First-principles data

Ru(0001), with a full layer of H in fcc hollows, surface Ru atom (bonded to 2 H and 9 Ru, and to N of the adsorbate; level with the adsorbate-free surface's top heavy atom; one of 3 alike) beside intact adsorbed NH, coverage 0.99 per nm²
functional: RPBE ΔSCF on r²SCAN+rVV10 geometries
remark: at best metastable, as a reacted form is lower; a bond of the surface opens
Ru 3d5/2 core-electron binding energy (CEBE) from E_F on a scale anchored to one measured line: 280.01 eV
Ru 3d5/2 binding energy shift relative to the substrate peak: 0.02 eV

RuAl(110) (clean surface), surface Ru atom (bonded to H, 6 Al and 4 Ru; level with the adsorbate-free surface's top heavy atom) beside intact adsorbed SiH3(NiPr2), θ = 1.00 nm⁻²
functional: PBEsol ΔSCF on r²SCAN+rVV10 geometries
remark: its lab check passed, but had no case like this; its calibration, in a metal, may not carry over; at best metastable, as a reacted form is lower
Ru 3d5/2 core-electron binding energy (CEBE) from E_F on a scale anchored to one measured line: 278.65 eV